[Pt(OH)₆]²⁻ in aqueous solution, octahedrally coordinated, singlet spin state / ωB97M-V/SMD//B3LYP-D4 with no outer waters / WBI(Pt–OH) 0.45
[Pt(OH)₂(H₂O)₄]2+ cation in aqueous media, octahedrally coordinated, singlet spin state / ωB97M-V/SMD//B3LYP-D4 with no outer waters / WBI(Pt–OH) 0.64 / WBI_min(Pt–OH2) 0.28 / highest Wiberg bond index (WBI) between Pt and a coordinated water molecule 0.41